Within optB88-vdW, W3TaS2Se6 in P-6m2 is found to have a C33 of 48.91 GPa, a C44 of 10.62 GPa and a VRH Poisson's ratio of 0.248.

A neutral Mo-on-Ta antisite (site 4 of 5) in Ta7Mo in Pmmm (32-atom cell) was studied in mBEEF, where its D(E) averaged from about 0.4 eV below to about 0.4 eV above EF equals 1.133 states/eV per atom.

Within optB88-vdW, a (100) slab of RuNiLaGe2 in I-4m2 (film thickness 6.1 Å) is found to have a D(E) averaged from about 0.2 eV below to about 0.2 eV above EF of 0.535 states/eV per atom.

Within vdW-DF2, In7As5Sb2 in Cm is found to have a calculated energy gap between occupied and unoccupied states of 0.000 eV.

Within r2SCAN+rVV10, a (110) slab of BiNiZr in F-43m (film thickness 6.6 Å) is found to have a surface formation energy of 1.19 J m-2.

Within DFT (r2SCAN), a (010) slab of NiNbHfSi2 in C2/m (film thickness 7.6 Å) is found to have an average nearest-neighbor distance ⟨dNN⟩ of 2.406 Å, a film thickness (nucleus to nucleus) of 6.080 Å and a shortest nearest-neighbor distance of 2.196 Å.

Sn substituting for Ga in CaGaAlS4 in C2/c (1 in 6) was studied in r2SCAN+rVV10 (remark: doubtful: it includes the strain energy of another functional's geometry), where its energy of substitution equals 1.67 eV.

Within DFT-PBEsol, Hg2Nb3 in I4/mmm is found to have a calculated electronic band gap of 0.00 eV.

Within DFT (r2SCAN), a (11-20) slab of Y2MgGeO6 in R-3 (film thickness 8.1 Å) is found to have a surface formation energy of 1.27 J m-2.

Within PET-OMat-S (machine-learned potential), a neutral Mg-on-Ga antisite (Mg_Ga) in MgGaInO4 in R3m (28 atoms per supercell, pure elements as reference) is found to have a defect formation enthalpy ΔHf of -0.04 eV.

Within MACE-MPA-0 (machine-learned potential), a neutral Cd interstitial in CdSn5Te6 in C2/m (36-atom cell, from the pure elements) is found to have a defect formation enthalpy ΔHf of 0.90 eV.

Within DFT-PBEsol, Ca on the Hf site (Ca_Hf) (15-fold site) in Hf5Si3 in P63/mcm (1/20 substitution) is found to have a D(E) averaged from about 0.4 eV below to about 0.4 eV above EF of 0.475 states/eV per atom.